crystal & space group & method & remark & volume per atom [Å³/atom] \\
\hline
Ir8Te3S9 & P1 & r²SCAN & - & 17.6 \\
Ru₂B₃C & Fmm2, No. 42 & LDA & - & 8.5 \\
Cu₂HgSiTe₃S & Cm, No. 8 & HSE06 & - & 25.9 \\
Sc₂N & I4₁/amd, No. 141 & PET-OMAD-S (machine-learned potential) & - & 15.6 \\
IrCo₂Ag & R3̄m, No. 166 & PET-OMat-S (machine-learned potential) & - & 13.7 \\
Zn₃SSeTe & Imm2, No. 44 & PBEsol & - & 23.0 \\
K5CuBi2 & R-3m & BEEF-vdW & - & 40.5 \\
Cu₂Pd₈Pt & C2/m, No. 12 & r²SCAN & - & 14.4 \\
Ba₃SrAu₈Al₄Sn₄ & I4mm, No. 107 & MACE-MPA-0 (machine-learned potential) & - & 24.9 \\
YScTaNbO₈ & P2, No. 3 & r²SCAN & - & 12.2 \\
BaCaMg₄Au₆ & I4/mmm, No. 139 & HSE06 & - & 21.0 \\
Sc6BiO12 & R-3 & MACE-MPA-0 (machine-learned potential) & - & 12.2 \\
Lu2Pt10AsP & I4/mmm & r²SCAN & - & 16.4 \\
Fe₇InCN & F4̄3m, No. 216 & LAK & - & 12.3 \\
Pd10Sn2Te3Se & Amm2 & rev-vdW-DF2 & - & 19.5 \\
TaIrCo & P6₃/mmc, No. 194 & r²SCAN & - & 13.8 \\
Y₄Pt₆ZnPdCd₄ & Cm, No. 8 & PET-MAD-S 1.6 (machine-learned potential) & - & 20.1 \\
Cu₃VS₂Se₂ & Cmm2, No. 35 & PET-MAD-S 1.6 (machine-learned potential) & - & 20.8 \\
scheelite-type lithium scandium tetrafluoride & - & PBEsol & - & 10.3 \\
ZnSn3Te4 & P4/mmm & r²SCAN & - & 30.1 \\
Ba₂ZrMnO₆ & Fm3̄m, No. 225 & PBEsol & not the ground state & 12.9 \\
Pt₂GeSi₂ & P2₁/m, No. 11 & PET-MAD-S 1.6 (machine-learned potential) & - & 17.0 \\
Mg₂CdSc₆In₃ & C2/m, No. 12 & PET-MAD-S 1.6 (machine-learned potential) & - & 22.3 \\
Au₃Sn₂ & Fdd2, No. 43 & MACE-MPA-0 (machine-learned potential) & - & 21.8 \\
TiIrGe & P-62m & PET-MAD-S 1.6 (machine-learned potential) & - & 15.2 \\
Ba₂N₂F & C2/c, No. 15 & PET-MAD-S 1.6 (machine-learned potential) & - & 21.4 \\
Mg₅Rh₄Ga₂ & P1̄, No. 2 & r²SCAN & - & 16.1 \\
In₃Ga₃As₂Sb₄ & C222, No. 21 & SevenNet-l3i5 (machine-learned potential) & - & 24.8 \\
Ru₄SbAs₃S₄ & P1, No. 1 & r²SCAN & - & 16.9 \\
CaCo2SiP & I4mm & MACE-MPA-0 (machine-learned potential) & - & 14.8 \\
Mg4La4BiSb3O2 & Amm2 & PBEsol & - & 23.1 \\
Hf₂MnO₃ & P6̄2c, No. 190 & r2SCAN+rVV10 & - & 12.0 \\